DFT results

[B3LYP] orthorhombic Cu3VSe2S2 (space group Cmm2, No. 35) (remark: doubtful: it includes the strain energy of another functional's geometry): ΔE_mix vs. P-43m Cu3VS4 and P-43m Cu3VSe4 = -1.018 meV/atom
[DFT-PBEsol] rhombohedral Cu3VSeS3 (space group R3m, No. 160) (remark: doubtful: it includes the strain energy of another functional's geometry): ΔE_mix vs. P-43m Cu3VS4 and P-43m Cu3VSe4 = -2.322 meV/atom